## amorphous InGaZnO4, O atom (bonded to 1 In, 1 Ga and 2 Zn; 3.78 Å from the defect) at interstitial H (charge +1; as a hydroxyl; nearest metals Ga at 2.3 Å, In at 2.6 Å, Ga at 2.6 Å, Zn at 2.7 Å and Ga at 2.9 Å)
r²SCAN results
remark: such values missed their lab check; a learned potential made the glass
quadrupole coupling C_Q of ¹⁷O: -2.81 MHz
field-gradient asymmetry η: 0.78